Computed values

Crystal; System; Method; Remark; Relative energy (polar Pca2_1 film = 0) [meV per formula unit]
m-HfO₂ (P21/c); in-plane cell vectors of the polar phase's (011) plane scaled by +1% biaxial strain, own orientation of lowest energy; r2SCAN+rVV10; not checked against measurements; 76.8